Calculated properties

Within rev-vdW-DF2, decomposition of adsorbed CCHCHCCHC to adsorbed CCHCHC and adsorbed CHC on the Ru(0001) surface (remark: not checked against measurements) is found to have a reaction energy with each species adsorbed separately of -0.03 eV.
CH3Cl* → CH3* + Cl* on the Si-terminated CoSi2(111) surface was studied in rev-vdW-DF2 (remark: not checked against measurements), where its reaction energy with each species adsorbed separately equals -1.39 eV.
Within r²SCAN+rVV10//rev-vdW-DF2, *CHCHCHCH + *O → *CHCHCHC + *OH on Mo(110) (remark: not checked against measurements) is found to have a reaction energy with each species adsorbed separately of 0.75 eV.
Within RPBE//rev-vdW-DF2, the reaction Ir(CH2CHCH2)(CO)3* + O* → Ir(CH2CHCH2)(CO)2* + CO2* on Ir(211) (remark: this method puts whole depositions too far uphill) is found to have a reaction energy with each species adsorbed separately of -1.45 eV.
Within rev-vdW-DF2, decomposition of adsorbed CHC(O)CF(O)O to adsorbed CHCO and adsorbed OCFO on the Cu(111) surface (remark: not checked against measurements) is found to have a reaction energy with each species adsorbed separately of -1.49 eV.
Within rev-vdW-DF2//r²SCAN+rVV10, the reaction O-H* + HfCl4 → O-HfCl3* + HCl at a full inhibitor layer of butylamine (bound by BuNH2 + OH* → C4H10N* + H2O; 4.2 per nm²), less one molecule per cell, on amorphous HfO2 with 6.7 OH/nm² (1.19 nm² cell) (remark: not checked against measurements; one patch of a glass that a learned potential made) is found to have an energy of the adsorbed products relative to the separated reactants of -0.74 eV.
The reaction Cl* + H* → HCl(g) (recombinative desorption) at neighbouring atoms of two dimers in one row (Si-Cl and Si-H) on otherwise clean Si(001)-2×1 in which the first atom's dimer partner is one C atom (2.36 nm² cell) was studied in HSE06-D3(BJ)//r²SCAN+rVV10 (remark: not checked against measurements), where its reaction energy to the separated products equals 2.48 eV.
the reaction TiI4* + SiI3* → TiI3* + SiI4* on Si-terminated C49-TiSi2(021) (axes a < c < b) was studied in rev-vdW-DF2 (remark: this method puts whole depositions too far uphill; the surface itself rearranges; an adsorbate has partly split), where its reaction energy with each species adsorbed separately equals 1.08 eV.
Within rev-vdW-DF2//r²SCAN+rVV10, the reaction [C4H9S]* + HfCl4 → Cl* + [C4H9S]HfCl3 at a full inhibitor layer of butanethiol (bound by BuSH + OH* → C4H9S* + H2O; 5.2 per nm²), less one molecule per cell, on amorphous InGaZnO4 with 6.9 OH/nm² (1.16 nm² cell) (remark: not checked against measurements; one patch of a glass that a learned potential made; the slab has a lower form) is found to have a reaction energy from the separated reactants to the separated products of 0.61 eV.
Al(C2H5)I(a) → AlI(a) + C2H5(a), Al3Sc(111), Al/Sc termination was studied in optB88-vdW//rev-vdW-DF2 (remark: this method puts whole depositions too far uphill), where its reaction energy with each species adsorbed separately equals 0.39 eV.
the reaction HCN* → CH* + N* on Si-terminated tetragonal MoSi2(112) precovered with 16.9 Si per nm² (1.24 nm² cell) was studied in r²SCAN+rVV10//rev-vdW-DF2 (remark: not checked against measurements; the surface itself rearranges; the layer rearranges into a lower form than its reference; the layer has a lower arrangement that the search missed), where its reaction energy with each species adsorbed separately equals -0.45 eV.
Within r²SCAN+rVV10, the etch step (*Ge)SiF3 + *Ge-F → *Ge + *Ge + SiF4(g) (SiF4 leaving, with a neighbour's F; once the site has reacted with 2 F2) on Si0.5Ge0.5(100)-(2×1), with one F on each dimer atom (at a site where one Si atom starts bonded to F at 1.56, F at 1.59, F at 1.59, Ge at 2.36 Å, 1.22 nm² cell) (remark: not checked against measurements; one random arrangement of the alloy) is found to have a ΔE_rxn before desorption of the products of -0.72 eV.
The reaction MoCl5 → MoCl4* + Cl* at a full inhibitor layer of methanethiol (bound by MeSH → CH3S* + ½ H2; 8.1 per nm²), less one molecule per cell, on bare W(110) (1.48 nm² cell) was studied in r²SCAN+rVV10 (remark: not checked against measurements; a product has no bond to the surface, and might desorb; the reference layer relaxed to a lower form), where its energy of the adsorbed products relative to the separated reactants equals -1.92 eV.
The reaction [C2H3O2]* + Ru(C6H6)(chd) → [C2H3O2]Ru(C6H6)* + chd (Ru(C6H6)(chd) = (benzene)(1,3-cyclohexadiene)ruthenium) at a full inhibitor layer of acetic acid (bound by AcOH + OH* → C2H3O2* + H2O; 3.4 per nm²), less one molecule per cell, on amorphous SiO2 with 4.1 OH/nm² (1.45 nm² cell) was studied in optB88-vdW//r²SCAN+rVV10 (remark: not checked against measurements; one patch of a glass that a learned potential made; other bonds change too; the slab has a lower form), where its reaction energy from the separated reactants to the separated products equals 0.04 eV.
The reaction PCl3 → PCl2* + Cl* (opening one of the surface's Si-Si bonds) on H-passivated Si(100)-2×1 with each dimer atom bonded to one H (1.18 nm² cell) was studied in ωB97M-V//r²SCAN+rVV10 (remark: not checked against measurements), where its annealed-surface reaction energy, separated reactants to adsorbed products equals -1.11 eV.
Within rev-vdW-DF2//r²SCAN+rVV10, the reaction BH2* → BH* + H* (decomposition of an adsorbed fragment; the group's H moves to a surface Ge atom that is bonded to its site, and its B atom bonds to a surface Ge atom that is bonded to its site) at neighbouring atoms of two dimers in one row (Ge-BH2 and Ge-H) on clean Ge(001)-(2×1) apart from the reaction site (2.56 nm² cell) (remark: not checked against measurements; other bonds change too; the surface rearranged as it relaxed) is found to have an energy of the products relative to the reactants of 0.38 eV.
Within HSE06-D3(BJ)//r²SCAN+rVV10, the reaction N-H* + N-Si(SiCl3)Cl2* → (N)2Si(SiCl3)Cl* + HCl (later ligand exchange; following N-H* + Si2Cl6 → N-Si(SiCl3)Cl2* + HCl; the grafted Si is bonded to one NH of the surface; SiCl3 = trichlorosilyl) on beta-Si3N4 (0001) surface, 6.0 NH2/nm² + 6.0 NH/nm² (1.50 nm² cell) (remark: not checked against measurements; may be largely strain; other bonds change too) is found to have a reaction energy to the separated products of 1.88 eV, an energy of reaction to the adsorbed products (desorption not included) of 0.73 eV and an E_des of the gaseous product of 1.15 eV.
the splitting of surface-bound Mo(NH3)F6 into surface-bound Mo(NH3)F5 and one fluorine adatom on the (001) face of beta-Mo2N terminated by molybdenum and nitrogen was studied in optB88-vdW//rev-vdW-DF2 (remark: this method puts whole depositions too far uphill), where its reaction energy with each species adsorbed separately equals -0.70 eV.
Within r²SCAN+rVV10//rev-vdW-DF2, CH3C(CH3)NCCH(a) → CH3C(CH3)N(a) + CHC(a), CoSi(100), Co/Si termination (remark: not checked against measurements; the slab's lower magnetic state isn't used) is found to have a reaction energy with each species adsorbed separately of -0.38 eV.
Within RPBE//rev-vdW-DF2, the surface reaction cyclo[CH2CH2CH2CH2CH2CH2](ads) → cyclo[CH2CH2CH2CH2CH2CH](ads) + H(ads) on Rh(111) (remark: not checked against measurements) is found to have a reaction energy with each species adsorbed separately of 0.44 eV.
The reaction B-C + H2O → B-OH + H-C of one molecule with one B-C bond in a-SiBCN (8 at.% H, Si28B24N54C8H10 supercell) (at one 1.55 Å bond picked as typical, with the attacked B bonded to 2 N and 1 C, and the leaving C to 2 B and 2 Si at angles of 99°, 111° and 118° to the bond) was studied in PBE0-D3(BJ) on r²SCAN+rVV10 geometries (remark: the same calculation in r2SCAN+rVV10 missed its lab check on reaction energies; the glass is a bond-switching model; this glass's gap and easiest reactions may be those of defects), where its reaction energy ΔE referenced to the isolated molecule and the bare glass, negative if favorable equals -0.09 eV.
decomposition of adsorbed CH2NH to adsorbed CH2 and adsorbed NH on the Ni(111) surface was studied in rev-vdW-DF2 (remark: not checked against measurements), where its reaction energy with each species adsorbed separately equals -0.48 eV.
the loss of one H atom from adsorbed CH2CHCH2 to the Al/Ni-terminated NiAl(110) surface, leaving CH2CHCH* and H* was studied in rev-vdW-DF2 (remark: not checked against measurements), where its reaction energy with each species adsorbed separately equals 0.18 eV.
Within RPBE//rev-vdW-DF2, H* + TaI5* → HI* + TaI4* on Al-terminated Al3Ta(110) (remark: this method puts whole depositions too far uphill) is found to have a reaction energy with each species adsorbed separately of 0.00 eV.